| Crystal | Symmetry | Case | Method | Result |
|---|---|---|---|---|
| yttrium fluoride | Pm3̄m, no. 221 | - | PBE | G_H 29.29 GPa; Young's modulus (Voigt–Reuss–Hill average) 77.52 GPa; stiffness matrix element C11 192.7 GPa; stiffness matrix element C12 13.50 GPa; stiffness matrix element C44 10.60 GPa |
| InGa5Al2Se8 | P3m1 | - | PET-OMAD-S+D3(BJ) (machine-learned potential) | cell volume per atom 23.5 Å³/atom |
| PtRu₃Si₅V | P4mm, no. 99 | - | PBE | formation energy -0.45 eV/atom |
| HgMgSeTe | R3m, no. 160 | strained +6.75% in shear between [112̄0] and [0001] | GW (G₀W₀@PBE) | theoretical VBM–CBM gap 0.82 eV |